Simulation summary

[r2SCAN+rVV10] otherwise clean Si0.5Ge0.5(001)-2×1, strained to the lattice of Si (−2.0%), reaction PH* → P* + H* (decomposition of an adsorbed fragment; the group's H moves to a surface Ge atom that is bonded to its site) bridging neighbouring atoms of two dimers in one row (Si and Si), 2.36 nm² cell (remark: one random arrangement of the alloy; the reference surface relaxed to a lower form): bond distance of the new H-Ge bond in the product state = 1.53 angstrom